First-principles data

Calculations on TiMo2NiP4 in P-3m1 with r²SCAN yield a reflectance (λ = 450 nm) of 51 %, a reflectance (λ = 550 nm) of 49 %, a reflectance (λ = 633 nm) of 46 % and a reflectance (λ = 650 nm) of 46 %.
With r²SCAN, we obtain for Zr2TiIr3 in Immm a reflectance (λ = 450 nm) of 54 %, a reflectance (λ = 550 nm) of 52 %, a reflectance (λ = 633 nm) of 51 % and a reflectance (λ = 650 nm) of 52 %.
Calculations on YAg3Pd4O12 in Im-3 with r²SCAN yield a reflectance (λ = 450 nm) of 38 %, a reflectance (λ = 550 nm) of 45 %, a reflectance (λ = 633 nm) of 40 % and a reflectance (λ = 650 nm) of 39 %.
With r²SCAN, we obtain for CoPt in Pmma a reflectance (λ = 450 nm) of 62 %, a reflectance (λ = 550 nm) of 66 %, a reflectance (λ = 633 nm) of 68 % and a reflectance (λ = 650 nm) of 68 %.
With r²SCAN, we obtain for Pt4Cu3Ga in I4/mmm a reflectance (λ = 450 nm) of 54 %, a reflectance (λ = 550 nm) of 57 %, a reflectance (λ = 633 nm) of 57 % and a reflectance (λ = 650 nm) of 58 %.
With r²SCAN, we obtain for Mg4AuGa in R-3m a reflectance (λ = 450 nm) of 61 %, a reflectance (λ = 550 nm) of 40 %, a reflectance (λ = 633 nm) of 73 % and a reflectance (λ = 650 nm) of 75 %.
With r²SCAN, we obtain for Mn2Ni9In in P4/mmm a reflectance (λ = 450 nm) of 57 %, a reflectance (λ = 550 nm) of 62 %, a reflectance (λ = 633 nm) of 62 % and a reflectance (λ = 650 nm) of 62 %.
With r²SCAN, we obtain for Sc2FeIr5B2 in P4/mbm a reflectance (λ = 450 nm) of 52 %, a reflectance (λ = 550 nm) of 54 %, a reflectance (λ = 633 nm) of 53 % and a reflectance (λ = 650 nm) of 53 %.
With r²SCAN, we obtain for BaPd2GeSb in P4/nmm a reflectance (λ = 450 nm) of 21 %, a reflectance (λ = 550 nm) of 59 %, a reflectance (λ = 633 nm) of 64 % and a reflectance (λ = 650 nm) of 63 %.
Calculations on La3P2S in P-3m1 with r2SCAN+rVV10 yield a reflectance (λ = 450 nm) of 28 %, a reflectance (λ = 550 nm) of 28 %, a reflectance (λ = 633 nm) of 25 % and a reflectance (λ = 650 nm) of 24 %.
Calculations on Ca6Ag2Al in Fmmm with r²SCAN yield a reflectance (λ = 450 nm) of 47 %, a reflectance (λ = 550 nm) of 74 %, a reflectance (λ = 633 nm) of 77 % and a reflectance (λ = 650 nm) of 78 %.
Calculations on Li2AgAl in F-43m with r²SCAN yield a reflectance (λ = 450 nm) of 67 %, a reflectance (λ = 550 nm) of 90 %, a reflectance (λ = 633 nm) of 92 % and a reflectance (λ = 650 nm) of 93 %.
With r2SCAN+rVV10, we obtain for K2SrZnBi2 in Pmc21 a reflectance (λ = 450 nm) of 40 %, a reflectance (λ = 550 nm) of 43 %, a reflectance (λ = 633 nm) of 43 % and a reflectance (λ = 650 nm) of 41 %.
With r²SCAN, we obtain for TiNiAu in I4mm a reflectance (λ = 450 nm) of 61 %, a reflectance (λ = 550 nm) of 52 %, a reflectance (λ = 633 nm) of 49 % and a reflectance (λ = 650 nm) of 49 %.
Calculations on Hf5TiN5 in C2/m with r²SCAN yield a reflectance (λ = 450 nm) of 52 %, a reflectance (λ = 550 nm) of 50 %, a reflectance (λ = 633 nm) of 56 % and a reflectance (λ = 650 nm) of 59 %.
With r2SCAN+rVV10, we obtain for Y3InTe2 in Immm a reflectance (λ = 450 nm) of 34 %, a reflectance (λ = 550 nm) of 38 %, a reflectance (λ = 633 nm) of 39 % and a reflectance (λ = 650 nm) of 40 %.